{"formula": "alpha-Si3N4", "sg": "P31c, No. 159", "xc": "DFT-PBEsol", "energy of formation [eV per atom]": -1.2, "lab value": "formation enthalpy = -828.9 kJ/mol (α)"}
{"formula": "zinc-blende SiGe", "sg": "F-43m, No. 216", "xc": "DFT (LDA)", "remark": "doubtful: it includes the strain energy of another functional's geometry", "energy of formation [eV per atom]": 0.0}
{"formula": "In8Sb7As", "sg": "Fmm2, No. 42", "xc": "DFT-PBEsol", "energy of formation [eV per atom]": -0.1}
{"formula": "scheelite CaWO4", "xc": "DFT-PBE", "energy of formation [eV per atom]": -2.7, "lab value": "formation enthalpy = -1645.2 kJ/mol (single crystal, 298 K)"}
{"formula": "HfNbSe4", "sg": "P2/m, No. 10", "case": "free-standing 2D crystal, layer count 1", "xc": "DFT-PBE", "remark": "doubtful: it includes the strain energy of another functional's geometry", "energy of formation [eV per atom]": -1.0}
{"formula": "WReS2Se2", "sg": "Pm, No. 6", "xc": "PBE+D3(BJ)", "energy of formation [eV per atom]": -0.5}
{"formula": "Y2Sc2AlIn3N8", "sg": "P2, No. 3", "xc": "DFT (r2SCAN)", "energy of formation [eV per atom]": -1.1}
{"formula": "Ni3PdPt2Si3", "sg": "Amm2, No. 38", "xc": "DFT-PBE", "energy of formation [eV per atom]": -0.6}